According to LMBJ, a Sr(Na) center in Na2H6PtO6 in P-3 (with 16.7% strontium) has a total spin magnetic moment of the cell of 1 μB and a maximum spin magnetic moment on a single atom of 0.196 μB.

At the PBEsol level, Zn substituting for Bi in Ba2BiTaO6 in R-3 (1 in 4) (remark: doubtful) shows a total spin magnetic moment of the cell of 0.387 μB and a maximum spin magnetic moment on a single atom of 0.019 μB.

At the LDA+U level, a Co(Te) center in γ-TeO2 (substituted fraction x = 1/8) shows a total spin magnetic moment of the cell of 5 μB and a maximum spin magnetic moment on a single atom of 3.088 μB.

At the AM05 level, Ru substituting for Si in SiN2 in Pa-3 (25% Ru) (remark: doubtful: the moment doesn't fit the electron count, so bands are partly filled on this k-mesh) shows a total spin magnetic moment of the cell of 0.950 μB and a maximum spin magnetic moment on a single atom of 0.740 μB.

At the PBEsol+D3(BJ) level, a N(O) center (1-fold site) in SeO2 in P2_12_12_1 (substituted fraction x = 1/16) shows a total spin magnetic moment of the cell of 1 μB and a maximum spin magnetic moment on a single atom of 0.705 μB.

At the MS-PBEl level, a Br(S) center (site 2 of 6) in KP2BiS6 in P2_1 (substituted fraction x = 1/24) shows a total spin magnetic moment of the cell of 0.999 μB and a maximum spin magnetic moment on a single atom of 0.224 μB.

According to r2SCAN, a Bi(Mg) center (site 1 of 3) in Zn2CdMg3S6 in Cm (substituted fraction x = 1/9) has a total spin magnetic moment of the cell of 1 μB and a maximum spin magnetic moment on a single atom of 0.303 μB.

According to MS1, a Se(Cl) center in PuCs2Cl6 in P-3m1 (substituted fraction x = 1/18) has a total spin magnetic moment of the cell of 11 μB.

At the PBEsol level, a neutral O(i) center in WAl3Sc3O12 in R3 (supercell size: 38 atoms) shows a total spin magnetic moment of the cell of 2 μB and a maximum spin magnetic moment on a single atom of 0.630 μB.

According to AM05, a Mg(Bi) center (site 1 of 2) in Bi2MnGeS6 in R3 (substituted fraction x = 1/6) (remark: not the ground state; doubtful: the moment doesn't fit the electron count, so bands are partly filled on this k-mesh) has a total spin magnetic moment of the cell of 10.15 μB and a maximum spin magnetic moment on a single atom of 3.783 μB.

According to mBJ, P substituting for O (next to 3 Sc and 1 Zn) in ScZnGaO4 in R3m (1 in 16) has a total spin magnetic moment of the cell of 1 μB and a maximum spin magnetic moment on a single atom of 0.441 μB.

At the r²SCAN+rVV10 level, a Br(S) center (next to 3 Mo) in MoWSTe3 in P3m1 (substituted fraction x = 1/6) (remark: doubtful: the moment doesn't fit the electron count, so bands are partly filled on this k-mesh) shows a total spin magnetic moment of the cell of 0.656 μB and a maximum spin magnetic moment on a single atom of 0.167 μB.

According to PBEsol+D3(BJ), a neutral N interstitial in H2HgNCl in Pmma (40-atom cell) has a total spin magnetic moment of the cell of 1 μB and a maximum spin magnetic moment on a single atom of 0.421 μB.

According to PBEsol, an Al(Zn) center (site 2 of 2) in ordered Cd0.25Zn0.75O in R-3m (with 16.7% aluminum) (remark: doubtful) has a total spin magnetic moment of the cell of 0.120 μB and a maximum spin magnetic moment on a single atom of 0.038 μB.

At the AM05 level, a Hf(Zn) center in ecandrewsite (TiZnO3) (with 12.5% hafnium) shows a total spin magnetic moment of the cell of 1.976 μB and a maximum spin magnetic moment on a single atom of 0.256 μB.

According to r²SCAN+rVV10, a Mo(Sb) center in SnSb2Te4 in R-3m (substituted fraction x = 1/8) has a total spin magnetic moment of the cell of 3 μB and a maximum spin magnetic moment on a single atom of 2.369 μB.